* ordered In$_{0.5}$Ga$_{0.5}$Se, two-dimensional (2D) nanosheet, 2L, θ = 180°, Se-over-hollow registry: PBE+D3 computed band gap E$_{g}$ 0.91 eV
* cubic perovskite Br$_{3}$CsPb: PBEsol+D3 computed band gap E$_{g}$ 1.26 eV